First-principles data

| formula | symmetry | method | remark | energy relative to the composition-weighted average of InGaN2 and InAlN2 in their P3m1 forms [meV per atom] |
|---|---|---|---|---|
| In3Al2GaN6 | P31m | PBE+D3(BJ) | doubtful: it includes the strain energy of another functional's geometry | -2.404 |